Within HSE, a hafnium–lanthanum defect pair (Hf_Zr–La_Zr) in baddeleyite (zirconium(IV) oxide) (charge 0, spin 1/2, about C1 symmetry, nucleus: Zr with 7 O at 2.01 to 2.35 Å, 2.12 Å from the atom with the most spin) (remark: a lower, rearranged state exists; the isotropic part is numerically unsure by about 3 MHz; the isotropic part lacks core polarization) is found to have a ⁹¹Zr principal hyperfine coupling constant of smallest magnitude of 13.6 MHz, a ⁹¹Zr hyperfine interaction tensor eigenvalue of second-largest magnitude of 15.7 MHz and a largest-magnitude principal value of the ⁹¹Zr hyperfine tensor of 17.3 MHz.